Task: estimate the DFT (PBEsol) result for ScAgSSe (space group R3m).
Answer: average volume per atom 21.5 Å³/atom

Task: estimate the r2SCAN+D3(BJ) result for Hf₂SnS₆ (space group C2/m).
Answer: average volume per atom 22.8 Å³/atom

Task: estimate the r2SCAN+rVV10 result for Au2CrO2 (space group P-3m1).
Answer: average volume per atom 12.9 Å³/atom

Task: estimate the PET-MAD-S 1.6 (machine-learned potential) result for SrSnSSe (space group Pmm2).
Answer: average volume per atom 28.5 Å³/atom